Simulation summary

Crystal	Space group	Case	Functional	Remark	Enthalpy relative to the fluorite phase [meV/atom]
o-hafnia	Pca2_1	at a pressure of 9 GPa	vdW-DF-cx	doubtful: it includes the strain energy of another functional's geometry	-29.71
TiO2	P42/nmc	at 6 GPa	DFT-PBEsol	doubtful: it includes the strain energy of another functional's geometry	-115.1
calcium fluoride	P4_2/mnm	at a pressure of 2.5 GPa	DFT (LDA)	doubtful: it includes the strain energy of another functional's geometry	138.8